Computed values

trigonal ordered W0.5Mo0.5S0.5Se1.5 (No. 156), neutral S_Se (site 3 of 3), periodic cell with 24 atoms by HSE06@PBE -> calculated max. energy gap near E_F 1.223 eV, calculated electronic gap between occupied and empty levels 1.223 eV
monoclinic ordered CdS0.2Te0.8 (No. 8) by HSE06@PBE -> calculated max. energy gap near E_F 0.953 eV, calculated electronic gap between occupied and empty levels 0.953 eV
monoclinic HfO2 (P21/c), neutral O vacancy (3-fold site), 24-atom cell by HSE06@PBE -> calculated max. energy gap near E_F 3.617 eV, calculated electronic gap between occupied and empty levels 1.901 eV; vs experimental value: undoped HfO2 (monoclinic, P21/c): band gap = 5.7 eV
trigonal ordered Ge0.25Si0.75 (No. 156) by DFT (PBE) -> calculated max. energy gap near E_F 0.361 eV, calculated electronic gap between occupied and empty levels 0.361 eV